DFT results

SnSi2O6 [No. 21], 33% unlike-species pairs, C222 ordering; PBEsol; total energy with respect to the C222 configuration with 67% unlike-atom pairs 17.66 meV atom⁻¹